HSE06 on r2SCAN geometries run on glassy InGaZnO4, metal with the most spin at an O vacancy holding one H (charge 0; with one electron trapped on metals) (remark: not checked against measurements; a learned potential made the glass; this method's Ga and In couplings were 30 to 70% too small in two measured radicals; the isotropic part lacks core polarization; such forms are almost never the stable ones; most sites may ionize in a larger cell; some sites aren't minima in HSE06; some sites ionize in HSE06; some sites have a separate and much higher structure than the next lower charge's) finished: isotropic ¹¹⁵In hyperfine coupling (mean over the 4 sites where it's bonded to 5 O) = 3042 MHz